DFT results

At the HSE06 level, cubic Laves phase LaAl$_2$ shows a density of states N(E) averaged over approximately E$_F$ ± 0.2 eV of 0.534 states/eV per atom. According to PBEsol, NaPuCO5 in P63/mmc (remark: doubtful) has an orientationally averaged effective hole mass (harmonic average) of 8.944 m_e. At the PBEsol level, Mg2Hg2STe3 in P3m1 shows a heat of formation of -0.5 eV per atom. According to PBEsol, NpSi$_3$ in P4/mmm, no. 123 has a volume per atom of 16 A^3/atom.